r2SCAN gives tetragonal Pd-Ag-Al compound Pd₂AgAl in P4/mmm an optical absorption per unit volume of a small spherical particle in water between 400 and 700 nm of 27 μm²/μm³ and an optical absorption per unit volume of a small spherical particle in water between 700 and 1350 nm of 4.2 μm²/μm³.
r2SCAN+rVV10 predicts that C6H5F3N2OS in Pnma has a hole effective mass along the c axis of 6.0 m0 and a hole eff. mass (b direction) of 15 m0.
r2SCAN gives tetragonal Ti-Tc-Zn compound Ti₃TcZn₂ in P4/mmm a minimum titanium–technetium bond distance d_min of 2.66 Å and a minimum titanium–zinc bond distance d_min of 2.73 Å.
r2SCAN predicts that tetragonal HgMnSe₄C₄N₄ in I-4 has an elastic tensor component C16 of -0.4 GPa.
r2SCAN predicts that tetragonal Ba-Mg-Ga-Sn compound Ba₂MgGa₃Sn₄ in P-4m2 has a V_zz at the Ba nucleus of 1.48 ×10²¹ V/m², an asymmetry parameter of the electric field gradient at Ba of 0.26, a Ba NQCC (absolute value) of 8.43 MHz, a highest NQR transition frequency for Ba of 4.26 MHz, a V_zz at the Mg nucleus of -0.25 ×10²¹ V/m² and an asymmetry parameter of the electric field gradient at Mg of 0.00.
r2SCAN gives cubic Mg-Bi compound Mg₇Bi in Fm-3m a minimum magnesium–bismuth bond distance d_min of 3.21 Å and a minimum Mg–Mg interatomic distance of 3.21 Å.
r2SCAN gives monoclinic Mg-Cu-Ga compound Mg₂CuGa₆ in C2/m (remark: metallic, and in good metals electrons carry most of the heat) a ratio of bulk to shear moduli (K/G) of 5.45, a compressional wave velocity of 3.92 km s⁻¹, a shear wave velocity of 1.50 km s⁻¹, a v_m of 1.71 km s⁻¹, a Debye characteristic temperature of 196 K and a κ_L,min of 0.57 W/m·K.
r2SCAN+U gives VP4O12 in C2/c a calculated direct band gap of 1.50 eV.
r2SCAN gives cubic Sc-Hf-Rh-Pd compound ScHfRhPd in F-43m a Re ε_r at 633 nm wavelength of -4.9 and an imaginary part of the dielectric constant at a wavelength of 633 nm of 7.7.
r2SCAN shifted to the HSE06 gap gives monoclinic Sr₂AgMoO₆ (strontium silver molybdenum oxide) in P2₁/c a principal refractive index at 589 nm (axis inclined 26° to c) of 1.67, a refractive index at 589 nm for light polarized along b of 1.93 and a refractive index at 589 nm in a direction 11° from the a axis of 1.88.
r2SCAN gives La3AuZn in Cmcm a calculated E_g of 0.00 eV.
r2SCAN+rVV10 predicts that monoclinic Na₃TbBi₂Se₆ (sodium terbium bismuth selenide) in C2/m (remark: 4f levels left out) has a convex hull distance ΔE_hull of 2 meV per atom, a density of 5.95 g/cm^3 and a formation energy with SOC of -1.189 eV per atom.
r2SCAN gives hexagonal Nb₄SiC₂As in P-6m2 an interband part of Im ε(ω) at a photon energy of 0.5 eV of 42, an interband part of Im ε(ω) at a photon energy of 0.75 eV of 32, an interband part of Im ε(ω) at a photon energy of 1 eV of 40, an interband part of Im ε(ω) at a photon energy of 1.25 eV of 33, an interband part of Im ε(ω) at a photon energy of 1.5 eV of 30 and an interband part of Im ε(ω) at a photon energy of 2 eV of 20.
r2SCAN+rVV10 predicts that monoclinic C₄H₁₅NO₁₂Si₅ in P2₁ has an average electron effective mass of 0.57 m0.
r2SCAN+rVV10 predicts that monoclinic CsGaS₃ (cesium gallium sulfide) in P2₁/c has an electron DOS mass m_de of 2.7 m0, a N_C (300 K) of 1.1e+20 cm⁻³, a splitting between the lowest and second-lowest conduction bands of 0.01 eV, a hole effective mass of 3.0 m0, an effective hole mass for density of states calculations of 3.7 m0 and an effective density of states at the valence band edge at room temperature of 1.8e+20 cm⁻³.
r2SCAN+rVV10 gives rhombohedral NaTlPb₂Cl₆ (sodium thallium lead chloride) in R3 a convex hull distance ΔE_hull of 72 meV per atom, a cohesive energy of 3.25 eV per atom, a density of 4.64 g/cm^3 and a formation energy with SOC of -1.410 eV per atom.
r2SCAN predicts that antiperovskite Mg₃SbN has a bulk modulus B of 86 GPa.
r2SCAN predicts that monoclinic Y-Cu-Sn compound Y₂CuSn₂ in C2/m has a calculated E_g of 0.00 eV.
r2SCAN predicts that orthorhombic W-Ni-Rh-Pt compound WNiRhPt₃ in Cmcm has an absolute value of the spin moment μ_S at the Ni site (SOC included) of 0.85 μ_B and an absolute value of the spin moment μ_S at the Rh site (SOC included) of 0.19 μ_B.
HSE06 gives inverse spinel Fe₂NiO₄ in Imma a calculated E_g of 2.59 eV.
r2SCAN predicts that rhombohedral Sr-Mg-Au-Sn compound SrMgAu₄Sn₂ in R-3m has an average Bader volume of Sr of 19.4 Å^3, an average Bader volume of Mg of 5.6 Å^3, an average Bader volume of Au of 27.2 Å^3 and an average Bader volume of Sn of 22.8 Å^3.
HSE06 predicts that BaMgH4 in Cmcm has a calculated E_g of 3.28 eV.
r2SCAN gives tetragonal Ca-Sc-Ti-Pt compound CaScTiPt₂ in I-4m2 (remark: metallic, and in good metals electrons carry most of the heat) an electronic contribution to the thermal conductivity at room temperature (Wiedemann–Franz law) of 15 W/m·K, a ratio of bulk to shear moduli (K/G) of 3.61, a compressional wave velocity of 4.22 km s⁻¹, a shear wave velocity of 1.90 km s⁻¹, a v_m of 2.14 km s⁻¹, a Debye characteristic temperature of 230 K and a κ_L,min of 0.58 W/m·K.
HSE06 gives trigonal EuCd₂As₂ (europium cadmium arsenide) in P-3m1 a calculated E_g of 0.47 eV.
r2SCAN predicts that monoclinic Ir-Ga compound Ir₂Ga₉ in Pc has a minimum iridium–gallium bond distance d_min of 2.49 Å.
r2SCAN+U predicts that BaCuCoF6 in C2 has a bulk modulus B of 62 GPa.
r2SCAN gives tetragonal Mo-Cr-Co compound MoCrCo₂ in P4/mmm a Cr NQCC (absolute value) of 3.43 MHz, a highest NQR transition frequency for Cr of 1.71 MHz, a V_zz at the Co nucleus of 1.80 ×10²¹ V/m², an asymmetry parameter of the electric field gradient at Co of 0.48, a Co NQCC (absolute value) of 18.2 MHz and a highest NQR transition frequency for Co of 3.82 MHz.
r2SCAN predicts that Mg8Cu2Zn in Immm has a hyperbolic window width of 0.00 eV and an average imaginary part of the interband relative permittivity (800–2500 nm) of 49.
HSE06 predicts that orthorhombic Cu-Au-Al compound Cu₂Au₅Al in Pbam has a calculated E_g of 0.00 eV.
r2SCAN gives monoclinic Ba₂PbOs₃O₁₂ (barium lead osmium oxide) in Cm a volume per atom of 14.4 Å³/atom.
r2SCAN + SOC gives triclinic Y₂S₆O₂₁ in P-1 an energy separation of the spin-split valence bands of 0.00 meV, a valence-band spin-splitting constant of 0.00 eV Å, a conduction-band spin splitting of 0.00 meV and a spin-splitting coefficient α_CB of 0.00 eV Å.
r2SCAN predicts that rhombohedral Zr-Ta-Fe compound Zr₂Ta₃Fe in R-3m has a D(E_F) with spin-orbit interaction of 0.74 per eV per atom and an E_coh (SOC) of 6.43 eV per atom.